low quartz (silicon(IV) oxide), P_O, total magnetic moment 0 μB for q = +5 and 1 μB for q = +4 / HSE06 (remark: it has rearranged away from the named sites; an unsure charge correction) / (5+/4+) thermodynamic transition level above the valence band edge: 1.32 eV / (5+/4+) thermodynamic transition level below the conduction band edge: 6.50 eV
one Au atom adsorbed on a freestanding 1H-MoS2 monolayer bearing one upper-surface V_S, at 2% biaxial tension / rev-vdW-DF2 on r2SCAN+rVV10 geometries (remark: the same calculation in r2SCAN+rVV10 missed its lab check) / E_bind at the most favourable binding site, free-atom reference, positive when bound: 3.15 eV / energy at the top of the pass-through barrier, relative to the atom far from the sheet: 2.12 eV / lowest-energy-site energy with respect to an adatom on the pristine monolayer: -2.24 eV / energy difference between the penetration transition state and an adatom on the pristine sheet, positive if the transition state is higher: 3.04 eV
amorphous InGaZnO4 of low density (5.24 g/cm³), O atom (bonded to 1 In, 1 Ga and 1 Zn; 2.95 Å from the defect) at an O vacancy holding two H (charge 0; as two H on metals; the missing O was bonded to 2 Ga and 1 Zn; nearest metals Ga at 1.9 Å, Zn at 2.1 Å, Ga at 2.2 Å, In at 3.4 Å and Ga at 3.7 Å) / r2SCAN (remark: such values missed their lab check; a learned potential made the glass) / ¹⁷O C_Q: 5.50 MHz / electric field gradient asymmetry parameter: 0.30
K interstitial in a-Ti37Al27C36, largest interstitial voids as initial sites, relaxed, arithmetic mean over sites / RPBE on r2SCAN geometries (remark: not checked against measurements; a learned potential made the glass; the glass settled further at some sites) / incorporation energy with respect to bulk K: 3.09 eV
Ti(HI)(NH)I2 adsorbed on the N/Ti-terminated TiN(100) surface / rev-vdW-DF2 (remark: this method missed its lab check; some starts fell apart, so it may be short-lived) / formation energy (reference phases: Ti(s), HI(g), NH3(g), H2(g)): -5.57 eV
dissociation of adsorbed SiCl4 into adsorbed SiCl3 and Cl on the Ni/Si-terminated NiSi(111) surface / RPBE//rev-vdW-DF2 (remark: not checked against measurements) / reaction energy with each species adsorbed separately: -1.28 eV
clean molybdenum (110) surface, reaction MoOCl4 → MoOCl3* + Cl* at a full inhibitor layer of pyridine (bound by pyridine → C5H4N* + ½ H2; 4.6 per nm²), 1.54 nm² surface unit cell / rev-vdW-DF2//r2SCAN+rVV10 (remark: not checked against measurements) / ΔE, separated reactants → adsorbed products: -2.08 eV
gas-phase bond fission of LaCl3(AsH3) yielding LaCl2(AsH3) + Cl / PBE0-D3(BJ)//ωB97X-D3(BJ) (remark: not checked against measurements) / bond dissociation energy at 0 K: 5.41 eV
Ru2Si (space group Pnma) / RPBE (remark: not checked against measurements) / E_f(Schottky) per formula unit, defects at infinite separation: 5.36 eV / E_f of an antisite pair at infinite separation: 2.00 eV / E_f(V_Ru + Ru_i) at infinite separation: 5.37 eV / E_f(V_Si + Si_i) at infinite separation: 5.41 eV
CHCCHCCCHCHO + O → CHCCHCCCHCO + OH reaction with all species adsorbed on Ru(10-11) / rev-vdW-DF2 (remark: a lower path, on which other bonds change too, may exist; the barrier may be far too high, as the path may not begin at the reactant's lowest pose) / r(C···H) of the scissile bond in the transition structure: 1.54 Å / H-O separation at the saddle point for the nascent bond: 1.37 Å / magnitude of the imaginary vibrational wavenumber at the saddle point, slab kept rigid: 1615 1/cm / net adsorbate charge at the transition state from Bader analysis: -2.27 e / ΔE_ZPE‡ for the forward reaction: -0.16 eV
loss of one O atom from adsorbed CH3O to the surface, forming CH3* and O*, on Si-terminated NbSi2(10-12) / r2SCAN+rVV10//rev-vdW-DF2 (remark: not checked against measurements; the surface itself rearranges) / reaction energy with each species adsorbed separately: -1.35 eV
aqueous oxidation of the Si-H bond of Si(SiH3)(NH2)(OH)-H (a cluster model of silicon with nitrogen) by H2O2, reactants plus 3 explicit H2O, etchant conc. 1 M, multistep oxidative route / ωB97M-V/SMD//B3LYP-D4 (remark: this method missed its lab check; the change with temperature is unreliable; probably overstates the barrier, as another protonated group would leave first; probably too high, as this functional overestimates saddles with a long O-O bond) / Gibbs energy of activation at 80 °C taken as the largest increase from the reactants or any preceding minimum: 90.6 kJ/mol / common logarithm of the transition-state theory (TST) rate per bond per second in 1 molar etchant at 80 °C: -0.5
amorphous Si3N4 with 4.3 NH2 and 4.3 NH per 100 Å² of surface, reaction [C2H3O2]* + Mo(NMe2)4 → NMe2* + [C2H3O2]Mo(NMe2)3 (Mo(NMe2)4 = tetrakis(dimethylamido)molybdenum) at a full inhibitor layer of acetic acid (bound by AcOH + NH2* → C2H3O2* + NH3; 4.3 per nm²), less one molecule per cell,, 1.16 nm² surface unit cell / optB88-vdW//r2SCAN+rVV10 (remark: not checked against measurements; its edge-sharing tetrahedra may be unusually reactive; one patch of a glass that a learned potential made; the slab has a lower form) / ΔE, separated reactants → adsorbed products: -1.43 eV / reaction energy from the separated reactants to the separated products: -0.41 eV
pair of neutral Y and Hf atoms in vacuum, spin treatment: unrestricted, state: lowest found / scalar-relativistic r2SCAN / ⟨S²⟩ value at R = 0.8 Å: 0.75 / ⟨S²⟩ value at R = 0.9 Å: 3.76 / ⟨S²⟩ value at R = 1 Å: 0.76 / ⟨S²⟩ value at R = 1.1 Å: 0.76 / ⟨S²⟩ value at R = 1.2 Å: 3.76 / ⟨S²⟩ value at R = 1.3 Å: 3.76
amorphous GaZnO_x (Ga/Zn = 1/1), Zn atom (neighbours O at 1.90, 1.92 and 2.00 Å; nearest metal Ga at 2.63 Å; 4.88 Å from the defect) at an O vacancy holding one H (charge 0; as H on metal; the missing O was bonded to 1 Ga and 2 Zn; nearest metals Zn at 1.5 Å, Zn at 2.1 Å, Ga at 2.7 Å, Ga at 3.0 Å and Ga at 3.4 Å) / HSE06 on r2SCAN geometries (remark: not checked against measurements; a learned potential made the glass; the isotropic part lacks core polarization; this form is never the stable one in HSE06) / A_iso(⁶⁷Zn): 175 MHz / smallest-magnitude principal value of the ⁶⁷Zn hyperfine tensor: 161 MHz / principal ⁶⁷Zn hyperfine coupling constant of intermediate magnitude: 165 MHz / zinc-67 principal hyperfine parameter A of largest magnitude: 199 MHz
gaseous Co(CO)2(NO)(N2), name: dicarbonyl(dinitrogen)(nitrosyl)cobalt / ωB97X-D3(BJ) / ZPVE: 0.849 eV
3C-carborundum (space group F-43m), Au_i, μ_i = μ_i(pure element) for every species / rev-vdW-DF2 with HSE06 band edges (remark: a lower state may be missing; not checked against measurements) / formation energy ΔE_f with the Fermi level at the center of the bandgap: 9.21 eV / most stable charge state with the Fermi level at midgap: 1 e
LaPdGa6 (space group P4/mmm), r2SCAN-optimized geometry / HSE06 / specific Sharvin conductance, (001) plane: 0.257 ×10¹⁵ S/m² / specific Sharvin conductance, (100) plane: 0.477 ×10¹⁵ S/m² / specific Sharvin conductance, (110) plane: 0.451 ×10¹⁵ S/m² / specific Sharvin conductance, (101) plane: 0.444 ×10¹⁵ S/m² / specific Sharvin conductance, (111) plane: 0.436 ×10¹⁵ S/m²
exchange reaction SiHCl3(g) + Zn(C2H5)2(g) → SiCl3CH2CH3(g) + ZnH(C2H5)(g) / PBE0-D3(BJ)//ωB97X-D3(BJ) (remark: not checked against measurements) / ΔH_rxn at 298 K: -49.0 kJ/mol
reaction of NH3 with Ge(OH)3–OGe(OH)3 (model compound for GeO2) that cleaves the Ge–O linkage in aqueous solution, plus 3 explicit H2O, etchant conc. 1 M, proceeding associatively / r2SCAN-D4/SMD//B3LYP-D4 (remark: this method missed its lab check) / Gibbs energy of activation at 25 °C taken as the largest increase from the reactants or any preceding minimum: 43.7 kJ/mol / common logarithm of the transition-state theory (TST) rate per bond per second in 1 molar etchant at 25 °C: 5.1
gas-phase reaction InCl2(NHMe) → InHCl2 + HN=CH2 / PBE0-D3(BJ) / absolute value of the TS imaginary frequency: 838 1/cm / R_TS(C-H) for bond breaking: 1.647 Å / R_TS(In-N) for bond breaking: 2.198 Å / interatomic distance between indium and hydrogen in the transition state, for the bond that forms: 1.890 Å
reaction Rh(C2H4)2(acac)(g) + 3 (CH3)2NNH2(g) → Rh(s) + 3 CH3NCH2(g) + 2 C2H4(g) + 3 HCN(g) + 2 CO(g) + 13/2 H2(g), acac: acetylacetonate / CCSD(T) with measured sublimation enthalpies / change in enthalpy on reaction, ΔH, at 298 K: 5.36 eV
the aqueous cleavage of the Si-Ge bond of SiH(OH)2-GeH3 (a cluster model of SiGe) by HF2⁻, 3 further explicit waters, etchant at 1 mol/L, associative path / DLPNO-CCSD(T)/CBS//B3LYP-D4 plus ωB97M-V/SMD solvation (remark: this method missed its lab check) / free energy of the product complex with respect to the isolated reactants at 25 °C: -91.6 kJ/mol
D03 Ni3Sb, r2SCAN-optimized geometry / PBEsol + Boltzmann transport with a constant mean free path (remark: the same calculation in r2SCAN missed its lab check; the lattice has imaginary phonons at 295 K in one or more functionals) / 1/(e·abs(mean R_H)) at 295 K: 52.3 ×10²² cm⁻³ / Hall mobility at 295 K divided by the mean free path in nm: 0.176 cm²/Vs
Si (elemental silicon) (space group Fd-3m), antimony replacing silicon at the Shockley partial of 90° character, Burgers vector 1/6⟨112⟩, line along ⟨110⟩, glide plane (111), core structure: glide set, with the single-period reconstruction, one defect per 15.4 Å of line / r2SCAN (remark: this method missed its lab check) / E_b to the dislocation (E_b > 0 attractive), E_F − E_VBM = 0.08 eV: 0.30 eV / E_b to the dislocation (E_b > 0 attractive), E_F − E_VBM = 0.59 eV: 0.36 eV
theta-aluminum(III) oxide, V_Al, charge -1, spin 1, on the Al site with 4 O at a mean 1.77 Å, about C2h symmetry, nucleus: Al with 4 O at 1.75 to 1.80 Å, 4.33 Å from the atom with the most spin, mean of 4 alike / HSE06 / aluminum-27 nuclear quadrupole coupling eQV_zz/h: 5.60 MHz / asymmetry parameter η: 0.70 / atomic spin population (Voronoi partitioning): 0.000 electrons
vacant O site near the boundary between Al2O3 and Al0.25Ga0.75N(0001), 0.8 Å into the amorphous Al2O3 from interface 1, the Ga face, (0001), of Al0.25Ga0.75N against Al2O3, total charge +1, reaction: H in the O vacancy → the vacancy + H on a nearby anion / r2SCAN + harmonic transition-state theory (remark: one path at one site in one model; only H's modes are counted; no tunnelling; not checked against measurements) / ratio of forward rate constants for H and D, k_f(H)/k_f(D), at 125 °C: 1.7 / ratio of forward rate constants for H and D, k_f(H)/k_f(D), at 400 °C: 1.5 / kinetic isotope effect on the reverse rate constant, k_H/k_D, at 125 °C: 4.5 / kinetic isotope effect on the reverse rate constant, k_H/k_D, at 400 °C: 2.6
gas-phase reaction InF → In + F / a collision-limit estimate on ωB97M(2)//PBE0-D3(BJ) (remark: not checked against measurements; spin-orbit coupling is treated only roughly) / maximum possible log10 k∞ at 200 °C, k∞ in s⁻¹: -42.4 / maximum possible log10 k∞ at 300 °C, k∞ in s⁻¹: -32.4 / maximum possible log10 k∞ at 400 °C, k∞ in s⁻¹: -25.4
2H-tungsten(IV) selenide, Re_W, 2H polytype, at the measured lattice, charge +1, atom: Se with 1 Re at 2.51 Å and 2 W at 2.52 Å, 2.5 Å from the defect / r2SCAN ΔSCF (remark: such values missed their lab check, which had only other elements) / binding-energy shift of the Se 3d photoemission peak from its position in the defect-free material: 0.58 eV / Se 3d initial-state CLS vs. defect-free bulk: 0.62 eV / ΔE_B(Se 3d) due to final-state effects (vs. the pristine host): -0.04 eV
wurtzite GaN (space group P63mc), Ni migration by the interstitial mechanism, path: the lowest for long-range travel within one plane, charge 0 / HSE06 (remark: not checked against measurements) / lowest principal value of the migration dipole tensor, P_saddle − ⟨P_ground⟩ with the ground state averaged over its orientations (positive when it dilates the lattice): -3.9 eV / middle eigenvalue of ΔP = P_saddle − ⟨P_ground state⟩, with ⟨ ⟩ the average over orientations (positive for lattice expansion): -0.1 eV / max. principal value of the migration dipole tensor, transition state minus orientational average of the ground state (> 0 for expansion): 5.1 eV
dissociative attachment process e + SiH3OO → O + SiH3O⁻ in the gas phase, parent molecule: silylperoxyl radical / CCSD(T)//ωB97X-D3(BJ) (remark: not checked against measurements) / thermodynamic energy threshold E_thr at 0 K: -0.68 eV
Cr segregant at the O-terminated Cu(111)/α-Al2O3(0001) coincidence interface, on the most strongly compressed Cu site, 0.72 nm²/solute, 13:4 matched surface cells, rotated 13.9°, Al2O3 strained by -4.2%/-4.2% / r2SCAN (remark: not checked against measurements; an idealized interface, with no sites tried inside the Al2O3; a lower, rearranged form isn't counted; the host has moments that may be an artifact) / E_seg vs. substitutional solute in bulk Cu (E_seg < 0: segregation favored): -3.49 eV